O interstitial near the amorphous SiO2/amorphous InGaZnO4 interface, 3.2 Å into the amorphous InGaZnO4 from interface 2, bonded to 2 In + 1 O at charge +1, bonded to 3 In + 1 Zn at charge -2 by hybrid DFT (HSE06) (remark: one site in one model; a metastable level; this method missed its lab check; includes rebonding) -> vertical level above valence band of amorphous InGaZnO4 (charge -1 to -2) 3.54 eV, relaxation energy after the vertical transition (charge -1 to -2) 1.95 eV, vertical level above valence band of amorphous InGaZnO4 (charge -2 to -1) 0.35 eV, relaxation energy after the vertical transition (charge -2 to -1) 1.23 eV, mass-weighted displacement ΔQ between the charge states (-1/-2) 11.2 amu^½ Å